orthorhombic PtIrScCa (Amm2)
functional: vdW-DF-C09
lowest optical phonon at the zone centre (negative if imaginary): 58.50 cm⁻¹

hexagonal Cu5Ta (P-62m)
functional: PET-OMat-S (machine-learned potential)
volume: 12.9 Å³/atom